Calculated properties

At the PET-OMat-S (machine-learned potential) level, hcp Y [P63/mmc] shows a lowest optical phonon at the zone centre (negative if imaginary) of 77.26 cm⁻¹.
At the PBEsol level, Ti4CrMoN6 [C2/m] shows a density of states within about 0.4 eV of the Fermi level of 0.458 states/eV per atom, a spin polarisation near the Fermi level of 4.74 % and a largest spin moment on one atom of 1.759 μB.
According to LDA, SnGe₇Si₄ [Cm] has a volume of 21.8 Å³/atom.
At the PBE level, MgZnO₂ (magnesium zinc oxide) [R3m] (+1.6% biaxial strain in the (0001) plane) shows a volume of 12.7 Å³/atom.
At the PBE+U level, CrFeNi4O8 [C2/m] shows a volume of 10.6 Å³/atom.
At the r²SCAN level, Sn₄ZrGe₅ (tin zirconium germanide) [R3m] shows a density of 5.320 g/cm³, a mean distance to the nearest neighbour of 2.603 Å, a lattice constant a of 4.304 Å, a lattice constant c of 54.25 Å and a mean distance from the Zr site to its 4 nearest neighbours of 2.722 Å.
At the LDA level, Pt₄SSe₃Te₄ [P3m1] (+1% uniaxial strain along [0001]) shows a density of states within about 0.4 eV of the Fermi level of 0.353 states/eV per atom.
At the LDA level, MnAs₂O₄ [P4₂/mbc] (remark: not the ground state) shows a net magnetic moment of 0.71 μB/atom.
At the SevenNet-l3i5 (machine-learned potential) level, Ba₂AlTaO₆ (barium aluminum tantalum oxide) [Fm3̄m] shows a volume of 13.1 Å³/atom.
At the PBE level, Ag₃Sb (silver antimonide) [Pmmn] (-1% biaxial strain in the (010) plane) shows a density of states within about 0.2 eV of the Fermi level of 0.256 states/eV per atom, an energy relative to the unstrained cell of 1.195 meV/atom and a mean in-plane stress, positive in tension of -0.926 GPa.
At the vdW-DF-cx level, Ag3SCl [R3] shows a computed smallest direct gap of 0.984 eV.
At the LDA level, a nanosheet of WMoS₄ (tungsten molybdenum sulfide) (-0.75% uniaxial strain in its plane, at right angles to a shortest lattice vector) shows an ionization energy of 6.07 eV.